DFT results

CH3NH* dissociation into CH3* and NH* on the Al/Co-terminated CoAl(110) surface / rev-vdW-DF2 / C-N bond length in the transition state (breaking bond) 1.89 Å / magnitude of the TS imaginary frequency with the slab atoms held fixed 617 cm-1 / transition-state net Bader charge of the adsorbate -0.86 e / ZPE correction to the forward barrier -0.10 eV
scission of surface-bound CNC(CH3)NC into surface-bound CH3CNC and CN on Ru(0001) / rev-vdW-DF2 / C-N bond length in the transition state (breaking bond) 2.01 Å / magnitude of the TS imaginary frequency with the slab atoms held fixed 406 cm-1 / transition-state net Bader charge of the adsorbate -1.30 e / ZPE correction to the forward barrier -0.09 eV